With PET-MAD-S 1.6 (machine-learned potential), we obtain for Hf3Au2CuAl3 (No. 189) a shear modulus (Hill average) of 65.18 GPa, a Young's modulus (Hill average) of 169.7 GPa, an elastic constant C11 of 217.6 GPa, an elastic constant C12 of 85.21 GPa, an elastic constant C13 of 124.2 GPa and an elastic constant C33 of 180.6 GPa.